Calculated properties

When NHNH(a) → NHN(a) + H(a) on the Rh(100) facet is calculated with optB88-vdW//rev-vdW-DF2 (remark: the same calculation in rev-vdW-DF2 missed its lab check), the energy barrier for the surface reaction from the adsorbed initial state is 1.18 eV and the transition-state energy referenced to the vapor-phase reactant is -1.87 eV.